compound	space group	functional	remark	formation enthalpy [eV atom⁻¹]
HfTiB4	I-4m2	r2SCAN	-	-1.0
NaSr3PbB3N6	R-3m	PBEsol	-	-0.9
Cd4ZnSe2S3	P1	PET-OMat-S (machine-learned potential)	-	-0.7
Cr2Co2Ni3Pt	Fmmm	PBEsol	doubtful	0.0